First-principles data

ordered W0.75Mo0.25 [R-3m, rhombohedral], biaxially strained by +1.2% in the (11-20) plane by PET-MAD-S 1.6 (machine-learned potential) -> E_strained − E_unstrained 5.775 meV/atom, mean in-plane normal stress in the tension-positive convention 4.737 GPa
Na2TaNbO6 [P4/mmm], +3.38% shear strain between [001] and [100] by DFT-PBEsol -> E_strained − E_unstrained 3.412 meV/atom, τ 2.634 GPa
NiPtW2 [Pmmm, orthorhombic], biaxially strained by +0.5% in the (001) plane by PET-OMat-S (machine-learned potential) -> E_strained − E_unstrained 1.260 meV/atom, mean in-plane normal stress in the tension-positive convention 2.710 GPa
trigonal elemental selenium [P3221, trigonal], biaxially strained by -1% in the (0001) plane by MACE-MPA-0+D3(BJ) (machine-learned potential) (remark: doubtful: it relaxed to a cell whose proportions differ from the given one's by over 8%) -> E_strained − E_unstrained 0.418 meV/atom, mean in-plane normal stress in the tension-positive convention -0.239 GPa
C3MoN3Nb5 [P3m1, trigonal], biaxially strained by -1.5% in the (0001) plane by SevenNet-l3i5 (machine-learned potential) -> E_strained − E_unstrained 6.761 meV/atom, mean in-plane normal stress in the tension-positive convention -6.725 GPa
C2SiTi [P3m1, trigonal], biaxially strained by -0.5% in the (11-20) plane by MACE-MPA-0+D3(BJ) (machine-learned potential) -> E_strained − E_unstrained 0.558 meV/atom, mean in-plane normal stress in the tension-positive convention -1.577 GPa
Co6Ge6Zr [P6/mmm, hexagonal], +1.6% biaxial strain in (11-20), no Poisson relaxation by PET-OMAD-S (machine-learned potential) -> E_strained − E_unstrained 8.830 meV/atom, mean in-plane normal stress in the tension-positive convention 6.675 GPa
Hf2N5W2 [C2/m, monoclinic], biaxially strained by +1.5% in the (001) plane by PET-OMat-S (machine-learned potential) -> E_strained − E_unstrained 7.014 meV/atom, mean in-plane normal stress in the tension-positive convention 6.459 GPa
Zr7C3N4 [C2/m], -1.6% biaxial strain in the (001) plane by MACE-MPA-0 (machine-learned potential) -> E_strained − E_unstrained 11.23 meV/atom, mean in-plane normal stress in the tension-positive convention -9.093 GPa
CdMgO3Zn [P3m1, trigonal], biaxially strained by -1% in the (11-20) plane by DFT-r2SCAN -> E_strained − E_unstrained 2.113 meV/atom, mean in-plane normal stress in the tension-positive convention -3.048 GPa
lithium metatantalate [C2/c, monoclinic], biaxially strained by -3% in the (100) plane by MACE-MPA-0 (machine-learned potential) -> E_strained − E_unstrained 9.371 meV/atom, mean in-plane normal stress in the tension-positive convention -4.196 GPa
titanium(IV) oxide [P3121, trigonal], -1% axial strain in the [0001] direction by GFN1-xTB (tight binding) -> E_strained − E_unstrained 0.237 meV/atom, σ_uniaxial (tensile > 0) -0.432 GPa